{"compound": "monoclinic zirconium dioxide", "system": "magnesium–vacancy defect pair (Mg_Zr–V_O), charge -2, on the O site with 4 Zr at 2.15 to 2.27 Å, atom: Zr with 6 O at 2.09 to 2.22 Å, 2.1 Å from the defect", "method": "r²SCAN", "remark": "the vacancy's electrons may be shared out unevenly", "Bader charge of Zr (ground state) [e]": 2.11, "change in the Bader charge of Zr (from the perfect crystal) [e]": -0.55}